Calculated properties

DD-RSH-CAM predicts that an interstitial As atom (As(i)) in rhombohedral Sb2Te3 [R-3m] (remark: an unsure finite-size correction; a lower state may be missing; spin-orbit coupling matters here, and is left out; a charge may not be stable; this method missed its lab check) has a transition level above valence band (+3/-1) of 0.04 eV and a transition level below conduction band (+3/-1) of 0.24 eV. rev-vdW-DF2 gives an ordered monolayer of the carboxylic acid C7H6O2 (R-COOH → RCOO* + ½ H2, R = phenyl) on bare Ag(111) substrate (4.63 molecules per nm², 2 per cell) (remark: this kind of calculation missed its lab check; such tilts were far too large) a mean tilt of the tails from the surface normal of 12 degrees. HSE06-D3(BJ)//r²SCAN+rVV10 predicts that the reaction Ga(CH3)3(g) + H* → Ga(CH3)2* + CH4(g) (exchange with a surface group; the two bonds swap partners) at a surface Ge atom on Ge(001)-2x1:H (2.56 nm² cell) (remark: not checked against measurements) has an activation barrier (from the adsorbed state) of 0.90 eV, a transition-state energy (relative to the separated reactants) of 0.32 eV, a reverse barrier (from the adsorbed products) of 1.80 eV and an overall barrier (largest rise from any state to a later one, desorption included) of 0.90 eV. rev-vdW-DF2 predicts that an ordered monolayer of the silanetriol C4H12O3Si (O-H* + R-Si(OH)3 → O-Si(OH)2R* + H2O, R = butyl) on Si(111), with one OH on each top Si atom (3.91 molecules per nm², 2 per cell) (remark: this kind of calculation missed its lab check; the silanes aren't cross-linked) has a monolayer thickness (from the uncoated surface's top atom to the molecules', not counting H) of 6.4 Å. r²SCAN+rVV10 gives one triplet O2 molecule in CaMgSi2O6 glass (remark: not checked against measurements; a learned potential made the glass; the search can miss sites where the gas takes an electron or reacts) a solution energy at the lowest site (from the free gas, negative if bound, median over 5 cells) of 0.23 eV and a solution energy at the lowest site with zero-point energy (from the free gas, negative if bound, median over 5 cells) of 0.28 eV. DFT-PBEsol predicts that the band of the O-H stretch of hydrogen-bonded OH bonded to two Zn (one mode per cell) at the reacting site after the step O-H* + Si(OEt)4 → O-Si(OEt)3* + EtOH on a-InGaZnO4 surface at a coverage of 6.9 OH/nm² (1.2 nm² cell) (remark: such values missed their lab check in r2SCAN+rVV10; one small patch, and a learned potential made the glass; the product may have lower forms) has a harmonic wavenumber of 3354 cm-1. HSE06 ΔSCF on r²SCAN geometries gives an O atom (neighbours Ga at 1.82 Å (which has 4 O), Ga at 1.89 Å (4 O), In at 2.08 Å (5 O); 3.35 Å from the defect) at an O vacancy holding one H (charge +1; as H on metal; the missing O was bonded to 1 In and 2 Ga; nearest metals Ga at 1.7 Å, Ga at 2.1 Å, In at 2.5 Å, Ga at 3.0 Å and Zn at 3.6 Å) in non-crystalline In–Ga–Zn oxide with [In]:[Ga]:[Zn] = 3:2:1 (remark: not checked against measurements; a learned potential made the glass; without the cell's charged background, about 0.2 eV higher per unit of positive charge) a core-level O 1s binding-energy shift (relative to its element's mean in the defect-free film) of 0.20 eV. RPBE gives fcc Cu Σ5(310)[001] STGB (Co on a host site at the boundary) (one Co atom per 0.20 nm² of boundary, pulled along its normal at 0 K with the lateral lattice held, 40-site bicrystal 3.6 Å across at its narrowest with boundaries 12 Å apart) (remark: not checked against measurements) a last normal stress before it first gives way of 8.1 GPa. DFT-r2SCAN gives an O atom (bonded to 3 Ga at 1.85 to 1.89 Å) (the higher in coupling of 2 such) in a-In-Ga-O (cation ratio In:Ga = 1:5) (defect-free, quenched sample 4) (remark: such values missed their lab check; a learned potential made the glass) a quadrupole coupling C_Q of ¹⁷O of 6.67 MHz and a field-gradient asymmetry η of 0.22. DFT-r2SCAN predicts that an O atom (bonded to 4 Zn; 3.50 Å from the defect) at interstitial H (charge +1; as a hydroxyl; nearest metals Zn at 2.3 Å, Zn at 2.4 Å, Ga at 2.5 Å, Zn at 2.6 Å and Ga at 2.7 Å) in non-crystalline In–Ga–Zn oxide with [In]:[Ga]:[Zn] = 1:3:6 (remark: not checked against measurements; a learned potential made the glass; without the cell's charged background, about 0.2 eV higher per unit of positive charge; with the core hole its sign may differ) has an initial-state O 1s binding-energy shift (relative to its element's mean in the defect-free film) of 0.33 eV and an initial-state O 1s binding-energy shift (relative to the same atom without the defect) of 0.17 eV. RPBE//rev-vdW-DF2 predicts that the reaction HCO* → CH* + O* on Si-terminated Mo3Si(110) precovered with 17.7 Si per nm² (1.35 nm² cell) (remark: the surface itself rearranges; an adsorbed state may be short-lived; the search may have missed a lower arrangement of the layer) has a reverse activation barrier from the separately adsorbed products of 2.40 eV. LAK on r²SCAN geometries gives a Ga atom (bonded to 4 O; 2.80 Å from the defect) at an O vacancy holding two H (charge +2; as one H on metal and a hydroxyl; the missing O was bonded to 2 Ga and 2 Zn; nearest metals Zn at 1.5 Å, Ga at 1.9 Å, Zn at 2.2 Å, Ga at 2.3 Å and Ga at 3.3 Å) in amorphous In-Ga-Zn oxide (In:Ga:Zn = 1:3:2) (remark: such values missed their lab check; a learned potential made the glass; the sign means little, as η is near 1) a quadrupole coupling C_Q of ⁷¹Ga of 16.9 MHz. ωB97X-D3(BJ) predicts that the exchange reaction WBr5(g) + AlCl3(g) → WBr4Cl(g) + AlBrCl2(g) has a reaction entropy at 298 K and 1 bar of 11.0 J/(mol K) and a zero-point contribution to the reaction enthalpy of 0.3 kJ/mol. r²SCAN on HSE06 geometries gives C on O's site next to Ga on Zr's site in monoclinic ZrO2 [P21/c] (charge +2, spin 1/2, on the O site with 3 Zr at a mean 2.09 Å, about C1 symmetry, nucleus: O with 1 C at 1.34 Å and 2 Zr at 2.18 to 2.22 Å, 1.34 Å from the atom with the most spin) (remark: in a test radical the isotropic part was over 25% off the all-electron value) an isotropic ¹⁷O hyperfine coupling a of -15.2 MHz and an axial ¹⁷O hyperfine coupling b (A∥ = a + 2b) of -13.3 MHz. PBEsol ΔSCF on r²SCAN+rVV10 geometries predicts that a C atom (in C14H17Ru; bonded to H and 2 C, and to 3 Ta of the surface) of reacted Ru(EtCp)2 (split into C14H17Ru (on Ta) and H (on Ta)) on bare Ta(110) (coverage 0.81 per nm²) (remark: its lab check passed, but had no case like this; other products may be lower) has a core-level C 1s binding energy (from the Fermi level, calibrated to one measured line) of 284.70 eV. r²SCAN+rVV10 gives the etch step *AsH2 + *AsH → *As + AsH3(g) (AsH3 forming from AsH2 and a neighbouring AsH; once the site has reacted with 3 HF) on clean GaAs(110) (1.35 nm² cell) (remark: not checked against measurements; a higher saddle may lie on the way; the initial surface may have a lower form; the product's form varies between like surfaces; the reference surface relaxed to a lower form; the saddle covers only a later part of the step; the saddle covers only part of the step) a reverse barrier (from the adsorbed products) of 1.17 eV.